Computed values

We ran LAK on r2SCAN geometries on a Zn atom (bonded to 5 O; to 4 O without the defect; 2.53 Å from the defect) at interstitial H (charge +1; as a hydroxyl; nearest metals Zn at 2.4 Å, Zn at 2.5 Å, In at 2.6 Å, In at 2.8 Å and Ga at 3.3 Å) in InGaZnO₄ (amorphous, quench rate = 3 K/ps) (remark: such values missed their lab check; a learned potential made the glass; the sign means little, as η is near 1) and found that its ⁶⁷Zn NQCC (C_Q) is -5.2 MHz.